[HSE06] GeSi11 (space group Pmm2), +2% uniaxial strain along [010]: calculated min. direct gap = 1.002 eV
[HSEsol] barium zirconium trisilicate (space group P-6c2), on the lattice of BaTiSi3O9: calculated min. direct gap = 6.721 eV
[HSEsol] Mg2AsCl (space group R3m), +1.5% uniaxial strain along [0001]: calculated min. direct gap = 0.536 eV
[GLLB-SC] potassium hexachloroniobate(V) (space group F-43m), +2.4% biaxial strain in the (001) plane, other dimensions held: calculated min. direct gap = 3.780 eV
[HSE06@PBE] WTe2, sheet (remark: doubtful: the step to a band edge, which was taken from another method's bands, may not hold here): calculated min. direct gap = 1.770 eV
[r2SCAN] ScGaO3 (space group Cm): calculated min. direct gap = 3.765 eV
[LDA] Al7GaAs8 (space group P-4m2), +2% biaxial strain in the (001) plane: calculated min. direct gap = 1.222 eV
[vdW-DF-cx] Pt2SnS2Te3Se, two-dimensional crystal, -1.2% uniaxial strain along a shortest lattice vector: calculated min. direct gap = 1.282 eV
[PBE0@PBE] PbBa2As2 (space group Cmc2_1): calculated min. direct gap = 1.478 eV
[PBE] HgBaO2 (space group R-3m), +2.4% uniaxial strain along [1-100], other dimensions held: calculated min. direct gap = 2.837 eV
[PBEsol] HfPbN2 (space group P4/nmm): calculated min. direct gap = 0.610 eV
[HSE06@PBE] CdSb-type zinc monoantimonide: calculated min. direct gap = 0.914 eV
[HSE06@PBE] WIn6O12 (space group R-3): calculated min. direct gap = 3.668 eV
[SCAN] AlGa3PAs3 (space group R3m), +2% biaxial strain in the (0001) plane: calculated min. direct gap = 0.916 eV
[LDA] ScIn3O6 (space group P-3m1): calculated min. direct gap = 1.314 eV
[GW (G0W0 from PBE)] Ga3ScN4 (space group P-6m2), at 6 GPa: calculated min. direct gap = 2.011 eV